Simulation summary

Within HSE06 hybrid DFT, tetragonal perovskite BTO ((110) plane strained biaxially by +3%, remaining dimensions unchanged) is found to have a calculated smallest direct gap of 3.653 eV. In the lab, unstrained BaTiO3 (tetragonal, P4mm) shows a smallest direct gap of 3.05 eV (single crystal, 298 K, from k^2 extrapolation, optical absorption edge).
Within rev-vdW-DF2, MoSe8W3 (#187) ([1-100] axis strained uniaxially by +1.5%) is found to have a lattice constant a of 3.338 Å, a lattice constant c of 26.08 Å, a density of 8.520 g/cm³, a mean distance to the nearest neighbour of 2.544 Å, a shortest distance from W to its first shell of neighbours of 2.546 Å and a longest distance from W to its first shell of neighbours of 2.558 Å.
Within r2SCAN+rVV10, rutile-type zirconium dioxide (remark: doubtful: it includes the strain energy of another functional's geometry) is found to have an energy relative to the Pca21 structure of 62.56 meV/atom.
AlAs2Ga3P2 (#160) was studied in GGA-PBE, where its hole mass (harmonic mean over directions) equals 0.161 m_e.
Within CHGNet 0.3.0 (machine-learned potential), C2Ca3Cd2Hf3 (#115) ((001) plane strained biaxially by +1.5%) is found to have an energy relative to the unstrained cell of 4.126 meV/atom and a mean in-plane stress, positive in tension of 1.813 GPa.
Al2AsGaP2 (#156) was studied in GGA-PBE, where its calculated band gap equals 1.24 eV.
Within r2SCAN meta-GGA, Mo2N3W (#187) ((11-20) plane strained biaxially by +2%, remaining dimensions unchanged) is found to have a mean distance to the nearest neighbour of 2.194 Å, a shortest distance from Mo to its first shell of neighbours of 2.189 Å and a longest distance from Mo to its first shell of neighbours of 2.247 Å.
O8Sn3Zn2 (#186) ((0001) plane strained biaxially by -1%) was studied in HSE06@PBE, where its calculated smallest direct gap equals 3.370 eV.